Simulation summary

[DFT (PBEsol)] CaGaI3 (C2/m): lowest optical phonon at the zone centre (negative if imaginary) = 20.29 cm⁻¹, mean electronic relative permittivity = 4.878, long-wavelength refractive index (mean over directions) = 2.209
[PET-OMat-S (machine-learned potential)] intermetallic Sc₃Rh₄Cu (No. 166): lowest optical phonon at the zone centre (negative if imaginary) = 92.75 cm⁻¹
[PET-OMAD-S (machine-learned potential)] Ca2RuGa3 (P63/mmc): lowest optical phonon at the zone centre (negative if imaginary) = 99.75 cm⁻¹
[DFT (PBEsol)] intermetallic HfZn₂Ga₂ (No. 63): lowest optical phonon at the zone centre (negative if imaginary) = 72.63 cm⁻¹
[SevenNet-l3i5 (machine-learned potential)] intermetallic Mg₅ZnGa₆ (No. 71): lowest optical phonon at the zone centre (negative if imaginary) = 31.71 cm⁻¹
[DFT (PBEsol)] intermetallic RhAuCu₂ (No. 123): lowest optical phonon at the zone centre (negative if imaginary) = 88.86 cm⁻¹
[DFT (PBEsol)] magnesium cadmium mercury selenide Mg₂CdHgSe₄ (No. 8): lowest optical phonon at the zone centre (negative if imaginary) = 26.76 cm⁻¹
[WC] Sr₃SSe₂ (No. 71): lowest optical phonon at the zone centre (negative if imaginary) = 88.34 cm⁻¹
[MACE-MPA-0 (machine-learned potential)] intermetallic MnFeAl₂ (No. 225): lowest optical phonon at the zone centre (negative if imaginary) = 141.9 cm⁻¹
[DFT (PBEsol)] CoNiGeSi (No. 25): lowest optical phonon at the zone centre (negative if imaginary) = 148.1 cm⁻¹
[DFT (PBEsol)] intermetallic SrLa₂ (No. 139): lowest optical phonon at the zone centre (negative if imaginary) = 63.25 cm⁻¹
[PET-OMAD-S (machine-learned potential)] AgCu3Al2 (P3m1): lowest optical phonon at the zone centre (negative if imaginary) = 47.19 cm⁻¹
[PET-OMAD-S (machine-learned potential)] intermetallic Pt₄CuAl₃ (No. 69): lowest optical phonon at the zone centre (negative if imaginary) = 68.00 cm⁻¹
[PET-OMat-S (machine-learned potential)] K₂CdGeSe₄ (No. 82): lowest optical phonon at the zone centre (negative if imaginary) = 35.00 cm⁻¹
[MACE-MPA-0 (machine-learned potential)] hafnium titanium nitride HfTi₂N (No. 65): lowest optical phonon at the zone centre (negative if imaginary) = 104.4 cm⁻¹
[DFT (PBEsol)] Zr₄GeC₂As (No. 187): lowest optical phonon at the zone centre (negative if imaginary) = 90.60 cm⁻¹